Calculations on the gas-phase reaction HfCpCl3 + SiH3NHSiH3 → Hf(N(SiH3)2)Cl3 + CpH (second reactant: a molecular model of an imide bridge; surface modeled: silicon nitride) with PBE0-D3(BJ)//ωB97X-D3(BJ) (remark: not checked against measurements; another of the model's groups binds in the highest saddle, which may lie too low) yield an activation enthalpy ΔH‡ at 298 K for the singlet pathway from isolated reactants of 104.3 kJ/mol. Calculations on a P-for-Al substitution in wurtzite AlN (ground-state configuration in each charge state) with HSE06 (remark: not checked against measurements) yield a (2+/0) thermodynamic transition level above the valence band edge of 4.02 eV, a pressure dependence of the (+2/0) level above EV, d(ET − EV)/dP of 25 meV/GPa and a shift per unit pressure of the (+2/0) trap depth measured from the conduction band edge, EC − ET of 19 meV/GPa. With RPBE//rev-vdW-DF2, we obtain for the reaction Ir(hfac)(CO)2* + O* → Ir(hfac)(CO)* + CO2* on Ir(111) (hfac: hexafluoroacetylacetonate) (remark: this method puts whole depositions too far uphill) a surface reaction energy ΔE, each adsorbate in its own cell of -0.03 eV. With PBEsol (partly with r2SCAN force constants) + T-matrix and Boltzmann transport, we obtain for a H interstitial in wurtzite GaN (+1 charge state, 1 × 10²⁰ defects per cm³, excluding scattering by free carriers, isotropic average) (remark: the same calculation in r2SCAN missed its lab check on dopants that give free carriers; the defect's scattering is probably a little low; rough, as an atom is too loosely held to be harmonic) a lattice thermal conductivity κL at 200 K of 127 W/(m·K), a lattice thermal conductivity κL at 400 K of 72.7 W/(m·K) and a lattice thermal conductivity κL at 600 K of 53.2 W/(m·K). With ωB97M-V//ωB97X-D3(BJ), we obtain for gaseous InCl(OEt) (name: chloro(ethoxo)indium) an energy change on structural relaxation of the anion after vertical electron attachment of -0.66 eV. Calculations on CaAuGa in Pnma (r2SCAN-optimized geometry with lattice parameters b < a < c) with r²SCAN yield a Fermi velocity averaged over the Fermi surface of 6.34 ×10⁵ m/s. Calculations on the reaction Al(NH3)2* + 3 F* → Al vacancy + AlF3(NH3)2(g) at a top Al atom (originally bonded to 3 O and 3 F) on fluorinated (0001)-oriented alpha-phase Al2O3, fluorine areal density 15.3×10¹⁴ cm⁻² (A = 1.37 nm² per surface cell) with ωB97M-V//r2SCAN+rVV10 (remark: not checked against measurements) yield an E_des of the etch product of 2.44 eV. With transition-state theory on HSE06-D3(BJ)//r2SCAN+rVV10, we obtain for (diethylamino)trimethylsilane adsorbed on methylated amorphous SiO2 (a model of SiOCH), with 2.8 Si-CH3 and 1.4 OH per nm² (1.45 nm² cell, gas at 10 Pa) (remark: not checked against measurements; one patch of a glass that a learned potential made; the slab may have a lower form) a log10 of the equilibrium fractional coverage of the molecular (non-dissociated) precursor state at 250 °C, ignoring its reactions of -6.6. With CCSD(T)//ωB97X-D3(BJ), we obtain for the gas-phase ion-pair formation e⁻ + SiH2(SMe2) → SiH2⁻ + Me2S⁺ + e⁻ (remark: not checked against measurements) a thermochemical threshold at 0 K of 8.66 eV. Calculations on polar orthorhombic (Pca21) Hf0.5Zr0.5O2 with Sr on 6.25% of the cation sites and compensating vacancies on 3.12% of the O sites ((001) film at -2% biaxial strain, one quasi-random Hf15Zr15Sr2O62 cell) with r2SCAN+rVV10 yield a mean Bader charge on Sr atoms of 1.59 e, a mean Bader charge on Hf atoms of 2.71 e, a mean Bader charge on Zr atoms of 2.67 e and a mean Bader charge on O atoms of -1.35 e. With LAK on r2SCAN geometries, we obtain for an O atom (bonded to 1 In and 2 Zn; to 1 In and 3 Zn without the defect; 3.55 Å from the defect) at an O vacancy holding two H (charge +2; as one H on metal and a hydroxyl; the missing O was bonded to 2 In, 1 Ga and 1 Zn; nearest metals Ga at 1.7 Å, Zn at 2.2 Å, In at 2.3 Å, In at 2.3 Å and In at 3.7 Å) in amorphous InGaZnO4 (cooled at 270 K/ps) (remark: such values missed their lab check; a learned potential made the glass) a ¹⁷O C_Q of 4.08 MHz. With transition-state theory on optB88-vdW//r2SCAN+rVV10, we obtain for the reaction O-[C3H9Si]* + Ru(EtCp)2 → O-Ru(EtCp)* + [C3H9Si]EtCp (Ru(EtCp)2 = bis(ethylcyclopentadienyl)ruthenium) at a full inhibitor layer of (dimethylamino)trimethylsilane (bound by SiMe3(NMe2) + H* → SiC3H9* + C2H7N; 2.0 per nm²) on β-Si3N4(0001) with 6.0 OH/nm² and 6.0 NH/nm² (lateral cell area 1.50 nm², under 10 Pa of gas) (remark: not checked against measurements; from a constrained structure, not a true saddle; the final products' energy is unknown; the slab has a lower form; with estimated vibrations) a log10 of the site-normalized net reaction rate in s⁻¹ at 150 °C, with competing channels neglected of -54.2, a log10 of the site-normalized net reaction rate in s⁻¹ at 250 °C, with competing channels neglected of -44.0 and a log10 of the site-normalized net reaction rate in s⁻¹ at 350 °C, with competing channels neglected of -37.2. Calculations on the removal of one surface atom as SiH4(g) on Si(111)(2×2) + 11.7 H/nm², adsorbed on the bare adatom–rest-atom surface (A = 1.53 nm² per surface cell) with r2SCAN+rVV10 (remark: not checked against measurements; a rebuilt layer, which a real surface needn't reach; an upper bound) yield a minimum removal energy over the sites sampled, any ligands coming from the surface of 2.51 eV. With r2SCAN + T-matrix and Boltzmann transport, we obtain for a Ge-for-Ga substitution in β-Ga2O3 in C2/m (tetrahedrally coordinated Ga site, charge state +1, free-carrier scattering neglected, defect concentration 1 × 10²⁰ cm⁻³) (remark: this method missed its lab check on dopants that give free carriers; the longest shear waves are probably too slow) a mean phonon-defect scattering rate at 1 THz (mass perturbation only) of 0.00014 ns⁻¹. With r2SCAN-D4/SMD//B3LYP-D4, we obtain for the attack of HF2⁻ on Si(OH)2F-CH2SiH3 (a cluster representing SiC or SiCO) with Si–C cleavage in water (3 added explicit waters, c(etchant) = 1 mol/L, along the associative path) (remark: this method missed its lab check; the change with temperature is unreliable) a decadic logarithm of the Eyring–Polanyi rate per bond in s⁻¹ at 80 °C with etchant at 1 mol dm⁻³ of -6.6. With r2SCAN+rVV10, we obtain for SiMe3(NEt2) adsorbed on Ru(0001), with a quarter layer of O in hcp hollows (2×2) (intact molecule, surface coverage 0.99 nm^-2) a shortest H_ads–Ru_surf bond distance of 2.03 Å, a largest-magnitude change in C-H bond length on adsorption (signed) of 0.028 Å, a largest-magnitude change in Si-C bond length on adsorption (signed) of 0.019 Å and a largest-magnitude change in Si-N bond length on adsorption (signed) of 0.013 Å.